Simulation summary

Compound & Symmetry & Theory & Result \\
\hline
Y2RuRhGe2 & Pmc21 & r2SCAN & g(E$_{F}$) 0.47 per eV per atom \\
La$_{3}$AgIn$_{2}$ & P$\bar{3}$m1 & r2SCAN & μ_Ag 0.03 Bohr magnetons \\